With r2SCAN, we obtain for the (110) surface plane of orthorhombic Co$_{3}$SbTe$_{2}$ in #63 a work function Φ of 4.85 eV. Calculations on the (11-20) surface of Ni3CuGa6 in P3m1 (no spin) with r2SCAN yield a work function Φ of 4.77 eV. With r2SCAN, we obtain for the (201) surface plane of tetragonal LaIr$_{2}$Ge$_{2}$ in #129 a work function Φ of 3.61 eV. With r2SCAN+rVV10, we obtain for the (112) surface plane of tetragonal BaSnSb$_{2}$ in #140 a work function Φ of 3.78 eV. Calculations on the (0001) surface plane of rhombohedral Y$_{2}$RuIr$_{3}$ in #166 with r2SCAN yield a work function Φ of 2.97 eV. With r2SCAN, we obtain for the (010) surface plane of orthorhombic Zr$_{3}$InN in #63 a work function Φ of 3.95 eV. With r2SCAN, we obtain for the (100) surface plane of orthorhombic NdNiSi$_{2}$ in #63 (spin polarisation off) a work function Φ of 3.95 eV. Calculations on the (112) surface plane of tetragonal PaV$_{2}$Si$_{2}$C in #139 with r2SCAN yield a work function Φ of 4.06 eV. Calculations on the (021) surface of WPt2 in Cmcm with r2SCAN yield a work function Φ of 5.34 eV. Calculations on the (001) surface plane of tetragonal LaHf$_{2}$Ir$_{2}$ in #139 with r2SCAN yield a work function Φ of 2.93 eV. Calculations on the (211) surface plane of tetragonal TiPt$_{2}$Zn in #123 with r2SCAN yield a work function Φ of 4.45 eV. Calculations on the (0001) surface plane of hexagonal Nb$_{6}$As$_{7}$ in #187 with r2SCAN yield a work function Φ of 5.06 eV. With r2SCAN, we obtain for the (101) surface plane of monoclinic ScAg$_{3}$Hg$_{2}$ in #12 a work function Φ of 3.92 eV. With r2SCAN, we obtain for the (102) surface plane of orthorhombic FeCo$_{2}$Si$_{3}$ in #19 a work function Φ of 4.99 eV. Calculations on the (113) surface plane of tetragonal NiCu$_{5}$Ge$_{2}$ in #123 (spin polarisation off) with r2SCAN yield a work function Φ of 4.72 eV. Calculations on the (210) surface plane of cubic TiCoGe in #216 with r2SCAN yield a work function Φ of 4.30 eV. With r2SCAN, we obtain for the (103) surface plane of tetragonal MnCo$_{2}$ in #139 a work function Φ of 4.52 eV. With r2SCAN+rVV10, we obtain for the (103) surface plane of tetragonal SrRh$_{2}$Bi$_{2}$ in #129 a work function Φ of 3.87 eV. With PBEsol, we obtain for the (211) surface plane of tetragonal ZrZn$_{2}$Al in #123 a work function Φ of 3.86 eV. Calculations on the (11-22) surface plane of AlB2-type LuB$_{2}$ with r2SCAN yield a work function Φ of 3.39 eV. Calculations on the (001) surface of AcCoAl in C2/m (no spin) with r2SCAN yield a work function Φ of 2.52 eV. Calculations on the (0001) surface of KSc6Hf2N9 in P-3m1 with r2SCAN yield a work function Φ of 1.78 eV. Calculations on the (10-1) surface plane of monoclinic Hf$_{2}$ZrNi$_{2}$ in #12 (spin polarisation off) with r2SCAN yield a work function Φ of 3.34 eV. Calculations on the (10-12) surface of Sc2InN in P63/mmc with PBEsol yield a work function Φ of 3.23 eV.